{"compound": "CdI2-type vanadium ditelluride", "system": "atomically thin sheet, layer number N = 1", "method": "r2SCAN+D3(BJ)", "net moment [μB/atom]": 0.5}
{"compound": "Ti3Se4Te2", "space_group": "P-3m1, trigonal", "system": "neutral selenium-site vacancy (VSe) (site 1 of 2), 36-atom supercell, elemental reference states", "method": "r2SCAN+D3(BJ)-ATM", "remark": "doubtful: it includes the strain energy of another functional's geometry", "defect formation energy [eV]": 3.1}
{"compound": "InGaAs2", "system": "thin (100)-oriented layer, t_film ≈ 12 Å, surface ∥ parent {11-20}_hex, P replacing the outermost As", "method": "PBE+D4", "ionization energy [eV]": 5.1}
{"compound": "ZrSSe", "space_group": "P3m1, trigonal", "system": "atomically thin sheet, layer number N = 1", "method": "rev-vdW-DF2", "energy of formation [eV/atom]": -1.5}
{"compound": "Al6PN5", "space_group": "Cm, monoclinic", "method": "DFT-PBEsol", "mean electron mass [m_e]": 0.35}
{"compound": "CoNi3Si8", "space_group": "Pm-3m, cubic", "method": "PET-OMat-S (machine-learned potential)", "energy of formation [eV/atom]": -0.4}
{"compound": "Hf2TiSe6", "space_group": "C2/m, monoclinic", "system": "atomically thin sheet, layer number N = 1", "method": "optB88-vdW", "electron affinity [eV]": 5.5}
{"compound": "CdSnP2", "space_group": "R3m", "system": "(11-20) surface, 6.3 Å film", "method": "PBEsol+D3(BJ)", "work function [eV]": 5.2}